Computed values

We ran r2SCAN on NbRhIrIn [I$\bar{4}$m2] and found that its unscreened plasma energy of free electrons is 2.73 eV, its least unscreened plasma energy over polarisations is 1.90 eV, its lowest plasmon is 13.40 eV, its sunlight absorbed by an opaque piece is 45 %, its daylight through a 10 nm film is 15 % and its width of hyperbolic range is 0.00 eV.
We ran r2SCAN on Zr$_{4}$RhCu [I422] and found that its field gradient Vzz (Cu) is -0.89 ×10²¹ V/m², its field gradient's asymmetry (Cu) is 0.00, its quadrupole coupling size (Cu) is 4.74 MHz and its highest NQR line (Cu) is 2.37 MHz.
When Ru$_{3}$Se$_{8}$ [R$\bar{3}$] is calculated with r2SCAN, the bulk modulus is 87 GPa.
We ran r2SCAN+U on CaVP$_{4}$O$_{12}$ [C2/c] and found that its mean Bader charge (Ca) is 1.68 e, its mean Bader charge (V) is 1.62 e, its mean Bader charge (P) is 3.89 e and its mean Bader charge (O) is -1.57 e.
We ran r2SCAN+U on MoPO4 [Cmcm, No. 63] and found that its magnetic moment is 0.00 μB per atom.
When Ca$_{2}$AuSn [P4/mmm] is calculated with r2SCAN, the electrons per atom (filled shells, Au 5d) is 9.8, the band centre from the Fermi level (filled shells, Au 5d) is -4.69 eV, the electrons per atom (filled shells, Sn 5s) is 1.7, the band centre from the Fermi level (filled shells, Sn 5s) is -7.03 eV, the electrons per atom (filled shells, Sn 5p) is 3.5 and the band centre from the Fermi level (filled shells, Sn 5p) is -1.86 eV.
When CaLaAgAl [F$\bar{4}$3m] is calculated with r2SCAN, the volume is 26.9 Å³ per atom.
When V$_{3}$W$_{3}$B$_{4}$ [Amm2] is calculated with r2SCAN, the unscreened plasma energy of free electrons is 4.20 eV, the least unscreened plasma energy over polarisations is 3.55 eV, the sunlight absorbed by an opaque piece is 40 %, the daylight through a 10 nm film is 18 %, the width of hyperbolic range is 0.00 eV and the mean interband ε2 from 800 to 2500 nm is 44.
When Sc$_{6}$AlTe$_{2}$ [P$\bar{6}$2m] is calculated with r2SCAN, the interband ε2 (0.5 eV) is 49, the interband ε2 (0.75 eV) is 27, the interband ε2 (1 eV) is 17, the interband ε2 (1.25 eV) is 21, the interband ε2 (1.5 eV) is 21 and the interband ε2 (2 eV) is 15.
We ran r2SCAN+rVV10 on Ag$_{2}$BiInS$_{4}$ [Pmn2$_{1}$] and found that its bulk modulus is 41 GPa.
When Sr$_{2}$CrN$_{3}$ [P$\bar{1}$] is calculated with r2SCAN, the elastic constant (C11) is 130 GPa, the elastic constant (C12) is 57.3 GPa, the elastic constant (C13) is 64.1 GPa, the elastic constant (C22) is 192 GPa, the elastic constant (C23) is 66.4 GPa and the elastic constant (C33) is 200 GPa.
When VAlB4 [Immm] is calculated with r2SCAN, the interband ε2 (3 eV) is 12 and the interband ε2 (5 eV) is 11.
We ran r2SCAN+U+rVV10 on K$_{2}$Mn$_{3}$I$_{8}$ [C2/m] and found that its energy above hull is 40 meV/atom, its density is 4.13 g/cm³ and its formation energy with spin-orbit coupling is -1.052 eV/atom.
When La$_{2}$MnTiO$_{6}$ [P2$_{1}$/c] is calculated with r2SCAN+U, the electron effective mass is 4.40 electron masses.
We ran r2SCAN on BaLa2Rh [R-3m] and found that its plasma frequency is 2.18 eV, its rms Fermi velocity is 3.14 ×10⁵ m/s, its resistivity times mean free path is 34.5 ×10⁻¹⁶ Ω m², its lowest plasma frequency is 1.73 eV, its highest plasma frequency is 2.37 eV and its resistivity times mean free path along best axis is 30.0 ×10⁻¹⁶ Ω m².
When Ba$_{2}$AgHfSe$_{5}$ [Cmc2$_{1}$] is calculated with r2SCAN+rVV10, the mean Bader charge (Ag) is 0.28 e, the mean Bader charge (Ba) is 1.44 e, the mean Bader charge (Hf) is 2.12 e and the mean Bader charge (Se) is -1.05 e.